Calculated properties

With r²SCAN on HSE06 geometries, we obtain for an Ir dopant on a Si site in α-quartz silicon(IV) oxide [#154] (charge +2, spin 1/2, about C2 symmetry, nucleus: O with 2 Si at 1.59 to 1.64 Å, 3.47 Å from the atom with the most spin, mean of 2 alike) a ¹⁷O C_Q of -4.97 MHz and a N↑ − N↓ in the atom's Voronoi cell of 0.005 electrons.